First-principles data

formula	symmetry	theory	result
orthorhombic WCrB2	No. 38	r2SCAN	B0 293 GPa
monoclinic Sr2AlGe2	No. 12	r2SCAN	Ge–Ge nearest-neighbor distance 2.47 Å; shortest Al–Ge distance 2.50 Å; shortest Sr–Ge distance 3.19 Å